DFT results

rhombohedral ScBi3O6 (space group R-3), interstitial Be (Be(i)) by the study of a defect (r2SCAN, against HSE06's band edges) => defect formation energy for a midgap Fermi level, minimized over the allowed atomic chemical potentials 1.58 eV, interstitial E_f at EF = Eg/2 (elemental chemical potential) -2.24 eV
cubic boron phosphide, C replacing P (C(P)) by the study of a defect (r2SCAN, against HSE06's band edges) => defect formation energy for a midgap Fermi level, minimized over the allowed atomic chemical potentials 1.49 eV
orthorhombic barium metasilicate (space group P2_12_12_1), N replacing O (N(O)) by the study of a defect (r2SCAN, against HSE06's band edges) => defect formation energy for a midgap Fermi level, minimized over the allowed atomic chemical potentials 1.54 eV
tetragonal SnIn2ZnP4 (space group I-42m), Mg replacing In (Mg(In)) by the study of a defect (r2SCAN, against HSE06's band edges) => defect formation energy for a midgap Fermi level, minimized over the allowed atomic chemical potentials 0.45 eV
zinc-blende AlP (space group F-43m), V on Al's site by the study of a defect (r2SCAN, against HSE06's band edges) => defect formation energy for a midgap Fermi level, minimized over the allowed atomic chemical potentials 1.54 eV
PtS2 (space group P-3m1), interstitial Al by the study of a defect (r2SCAN+rVV10, against HSE06's band edges) => defect formation energy for a midgap Fermi level, minimized over the allowed atomic chemical potentials 3.69 eV, interstitial E_f at EF = Eg/2 (elemental chemical potential) 0.99 eV
matlockite (PbClF) (space group P4/nmm), interstitial H by the study of a defect (r2SCAN+rVV10, against HSE06's band edges) => defect formation energy for a midgap Fermi level, minimized over the allowed atomic chemical potentials 1.22 eV
tetragonal GaGe2Sb (space group I-42d), Ga self-interstitial (Ga(i)) by the study of a defect (r2SCAN+rVV10, against HSE06's band edges) => defect formation energy for a midgap Fermi level, minimized over the allowed atomic chemical potentials 1.99 eV, interstitial E_f at EF = Eg/2 (elemental chemical potential) 1.99 eV
γ-tellurium dioxide, interstitial H (H(i)) by the study of a defect (r2SCAN, against HSE06's band edges) => defect formation energy for a midgap Fermi level, minimized over the allowed atomic chemical potentials 0.50 eV
monoclinic Al2Si2O7 (space group C2/c), interstitial F (F(i)) by the study of a defect (r2SCAN, against HSE06's band edges) => defect formation energy for a midgap Fermi level, minimized over the allowed atomic chemical potentials 1.61 eV, interstitial E_f at EF = Eg/2 (elemental chemical potential) -1.54 eV
orthorhombic MgCaSrP2 (space group Cmc2_1), interstitial Cu (Cu(i)) by the study of a defect (r2SCAN+rVV10, against HSE06's band edges) => defect formation energy for a midgap Fermi level, minimized over the allowed atomic chemical potentials 0.65 eV, interstitial E_f at EF = Eg/2 (elemental chemical potential) 0.65 eV
tetragonal Ga4GeSb2Se (space group I-42m), interstitial Pd (Pd(i)) by the study of a defect (r2SCAN, against HSE06's band edges) => defect formation energy for a midgap Fermi level, minimized over the allowed atomic chemical potentials 1.93 eV, interstitial E_f at EF = Eg/2 (elemental chemical potential) 0.60 eV
cubic ordered In0.75Al0.25As (space group P-43m), interstitial S (S(i)) by the study of a defect (r2SCAN+rVV10, against HSE06's band edges) => defect formation energy for a midgap Fermi level, minimized over the allowed atomic chemical potentials 2.18 eV
pyrite-type GeN2, vanadium replacing Ge by the study of a defect (r2SCAN, against HSE06's band edges) => defect formation energy for a midgap Fermi level, minimized over the allowed atomic chemical potentials 0.08 eV
monoclinic AuO (space group C2/m), interstitial Se (Se(i)) by the study of a defect (r2SCAN+rVV10, against HSE06's band edges) => defect formation energy for a midgap Fermi level, minimized over the allowed atomic chemical potentials 3.40 eV, interstitial E_f at EF = Eg/2 (elemental chemical potential) 1.61 eV
X2-yttrium orthosilicate, interstitial Al (Al(i)) by the study of a defect (r2SCAN, against HSE06's band edges) => defect formation energy for a midgap Fermi level, minimized over the allowed atomic chemical potentials 0.98 eV, interstitial E_f at EF = Eg/2 (elemental chemical potential) -0.12 eV
monoclinic HgCu2GeSeS3 (space group Cm), Ag replacing Cu (Ag(Cu)) by the study of a defect (r2SCAN, against HSE06's band edges) => defect formation energy for a midgap Fermi level, minimized over the allowed atomic chemical potentials 0.07 eV
m-gallium telluride, interstitial Al (Al(i)) by the study of a defect (r2SCAN+rVV10, against HSE06's band edges) => defect formation energy for a midgap Fermi level, minimized over the allowed atomic chemical potentials 2.28 eV, interstitial E_f at EF = Eg/2 (elemental chemical potential) 2.17 eV
trigonal ordered Mg0.5Zn0.5Se0.5S0.5 (space group P3m1), P replacing Se (P(Se)) by the study of a defect (r2SCAN, against HSE06's band edges, with one trapped carrier's self-interaction removed) => defect formation energy for a midgap Fermi level, minimized over the allowed atomic chemical potentials 0.76 eV
tetragonal ordered InSb0.5As0.5 (space group P-4m2), interstitial Pd (Pd(i)) by the study of a defect (r2SCAN+rVV10, against HSE06's band edges) => defect formation energy for a midgap Fermi level, minimized over the allowed atomic chemical potentials 1.50 eV, interstitial E_f at EF = Eg/2 (elemental chemical potential) 0.60 eV
triclinic InZn3AgS5 (space group P1), interstitial C (C(i)) by the study of a defect (r2SCAN, against HSE06's band edges) => defect formation energy for a midgap Fermi level, minimized over the allowed atomic chemical potentials 4.46 eV, interstitial E_f at EF = Eg/2 (elemental chemical potential) 4.46 eV
Sr4Bi2O (space group I4mm), interstitial Li by the study of a defect (r2SCAN+rVV10, against HSE06's band edges) => defect formation energy for a midgap Fermi level, minimized over the allowed atomic chemical potentials -0.11 eV, interstitial E_f at EF = Eg/2 (elemental chemical potential) -0.11 eV
orthorhombic Ag2GeS3 (space group Cmc2_1), Cd replacing Ge (Cd(Ge)) by the study of a defect (r2SCAN, against HSE06's band edges) => defect formation energy for a midgap Fermi level, minimized over the allowed atomic chemical potentials 1.83 eV, formation energy of the defect on its preferred site (Fermi level at midgap, most favourable chemical potentials) 1.83 eV
3C-silicon carbide (space group F-43m), interstitial Be (Be(i)) by the study of a defect (r2SCAN, against HSE06's band edges) => defect formation energy for a midgap Fermi level, minimized over the allowed atomic chemical potentials 1.33 eV, interstitial E_f at EF = Eg/2 (elemental chemical potential) 1.20 eV